caesium hexachlorogermanate(1 1 1) in Fm-3m (top layer Cs, then 3 Cl) was studied in r2SCAN+rVV10, where its direction-averaged surface stress (tensile positive) equals 0.1 N/m.
The (001) surface of C3H8Cl5N2NaO2Os in P-1 (ending in H over C, H, half a plane of C, half a plane of H, half a plane of C, N, N and H) was studied in r2SCAN+rVV10, where its direction-averaged surface stress (tensile positive) equals 0.0 N/m.
Within DFT-r2SCAN, SrAg2TiS4(0 0 1) in I222 (top layer Ag, then 2 S) is found to have a direction-averaged surface stress (tensile positive) of 1.4 N/m.
Within DFT-r2SCAN, FeRh4Si2(01-12) in R-3m (top layer a half-occupied layer of Fe, then 2 Rh) is found to have a direction-averaged surface stress (tensile positive) of 2.6 N/m.
The (0001) surface of Ag6CoF12 in R-3 (ending in 3 F over 3 F and 3 Ag) was studied in DFT-r2SCAN, where its direction-averaged surface stress (tensile positive) equals 0.5 N/m.
Within DFT-r2SCAN, the (010) surface of Y2B5 in P21/c (ending in 2 Y over B) is found to have a direction-averaged surface stress (tensile positive) of 1.2 N/m.
Within r2SCAN+rVV10, ZrSnS3(0 0 1) in Pnma (top layer S, then Sn) is found to have a direction-averaged surface stress (tensile positive) of 0.1 N/m.
The (010) surface of Ca3Ge2P4 in P21/c (ending in Ca2P over P) was studied in DFT-r2SCAN, where its direction-averaged surface stress (tensile positive) equals 0.7 N/m.